First-principles data

When the H-P pair (interstitial H and P on Cu's site) in Cu (Fm-3m) (108-site supercell, 3.16 Å apart, sharing 3 host neighbours, H beside 6 Cu) is calculated with PBEsol on rescaled r²SCAN geometries (remark: not checked against measurements), the binding energy of the complex (positive if association is favoured) is -0.022 eV.
We ran HSE06+rVV10 on r²SCAN+rVV10 geometries on one Fe atom on free-standing monolayer 1H-WSe2 with two Se vacancies, one in each face and as close as they can be (remark: the same calculation in r2SCAN+rVV10 missed its lab check) and found that its binding strength at the deepest site, measured from the isolated atom (positive if bound) is 2.86 eV, its energy at the penetration transition state, referenced to the free atom is -0.53 eV, its ΔE_min (ref. adatom on pristine sheet) is -2.52 eV and its saddle-point energy for permeation through the sheet, relative to an adatom on the pristine sheet is -0.19 eV.
When lone indium atom on a free-standing one-layer 1H-WSe₂ membrane with one vacant Se column (two Se atoms missing) is calculated with r²SCAN+rVV10 (remark: this method missed its lab check), the binding strength at the deepest site, measured from the isolated atom (positive if bound) is 2.22 eV, the energy relative to bulk In at its deepest site is 0.42 eV and the ΔE_min (ref. adatom on pristine sheet) is -1.40 eV.
We ran r²SCAN+rVV10 on one Mg atom on free-standing pristine monolayer 1T-ZrS2 (remark: this method missed its lab check; may not be converged) and found that its binding strength at the deepest site, measured from the isolated atom (positive if bound) is 2.00 eV, its energy at the penetration transition state, referenced to the free atom is 1.71 eV, its energy relative to bulk Mg at its deepest site is -0.19 eV and its ΔETS for passing through the sheet (ref. bulk Mg) is 3.52 eV.
When single Cd atom on freestanding graphene with a V3 defect is calculated with RPBE on r²SCAN+rVV10 geometries (remark: the same calculation in r2SCAN+rVV10 missed its lab check), the binding strength at the deepest site, measured from the isolated atom (positive if bound) is -0.59 eV, the energy at the penetration transition state, referenced to the free atom is 0.34 eV, the ΔE_min (ref. adatom on pristine sheet) is 0.47 eV and the saddle-point energy for permeation through the sheet, relative to an adatom on the pristine sheet is 0.22 eV.
When Mg single atom on pristine 1H-phase WSe₂ monolayer, free-standing is calculated with r²SCAN+rVV10 (remark: this method missed its lab check), the binding strength at the deepest site, measured from the isolated atom (positive if bound) is 0.26 eV, the energy at the penetration transition state, referenced to the free atom is 3.46 eV, the energy relative to bulk Mg at its deepest site is 1.55 eV and the ΔETS for passing through the sheet (ref. bulk Mg) is 5.27 eV.
When one Na atom on free-standing monolayer 1H-WS2 with a vacancy of one W and all its six S neighbours is calculated with r²SCAN+rVV10 (remark: this method missed its lab check; the empty opening is metastable), the binding strength at the deepest site, measured from the isolated atom (positive if bound) is 3.25 eV, the energy relative to bulk Na at its deepest site is -2.12 eV and the ΔE_min (ref. adatom on pristine sheet) is -2.20 eV.
We ran RPBE on r²SCAN+rVV10 geometries on lone tin adatom on suspended monolayer 1H-WS₂ with a tungsten monovacancy (remark: the same calculation in r2SCAN+rVV10 missed its lab check) and found that its binding strength at the deepest site, measured from the isolated atom (positive if bound) is 3.56 eV, its energy at the penetration transition state, referenced to the free atom is -1.79 eV, its ΔE_min (ref. adatom on pristine sheet) is -3.09 eV and its saddle-point energy for permeation through the sheet, relative to an adatom on the pristine sheet is -1.32 eV.